Calculated properties

## CuSnSbSe3 (space group P21/m)
r2SCAN + spin-orbit coupling results
remark: The undoped crystal's own electrons and holes change the coefficient by 10 μV/K or more up to 10¹⁹ per cm³ at 600 K and up to 10²⁰ at 900 K, and the second set's often at heavier doping and lower temperature too. Those values, of which some even have their sign reversed, hang on the gap, and on giving electrons and holes the same relaxation time. r2SCAN usually makes a gap too narrow. HSE06 gives these bands a gap of 0.66 eV
smallest eigenvalue of the σ/τ tensor at zero doping and 300 K: 0.00051 ×10¹⁸ per Ω m s
smallest eigenvalue of the σ/τ tensor at zero doping and 600 K: 0.086 ×10¹⁸ per Ω m s
smallest eigenvalue of the σ/τ tensor at zero doping and 900 K: 0.61 ×10¹⁸ per Ω m s

## α-zinc diphosphide
r2SCAN + spin-orbit coupling results
intrinsic σ/τ along the a axis at 900 K: 0.00041 ×10¹⁸ per Ω m s

## gallium niobium fluoride (GaNbF6) (space group R-3), conduction-band electrons
r2SCAN + spin-orbit coupling results
remark: The electrons are so heavy that they may hop rather than move in bands, which the calculation assumes
highest power factor normalised by the relaxation time at 300 K: 11 ×10¹⁰ W/(m K² s)
highest power factor normalised by the relaxation time at 600 K: 9.3 ×10¹⁰ W/(m K² s)
highest power factor normalised by the relaxation time at 900 K: 7.1 ×10¹⁰ W/(m K² s)

## gold oxychloride (AuOCl) (space group R-3)
r2SCAN results
static relative permittivity: 7